Computed values

Calculations on Cl$_\text{S}$ in cubic zinc monosulfide (in its lowest form at each charge) with DFT-HSE06 (remark: not checked against measurements) yield a triply degenerate eigenvalue of the elastic dipole tensor (q = +1, E$_{F}$ = E$_{v}$, > 0 for dilatation of the crystal) of 4.1 eV.

Calculations on Ag$_\text{Au}$ in gold with RPBE (remark: the same calculation in PBEsol missed its lab check) yield a diagonal component of the isotropic elastic dipole tensor, P$_{11}$ = P$_{22}$ = P$_{33}$ (positive for lattice expansion) of 0.0 eV.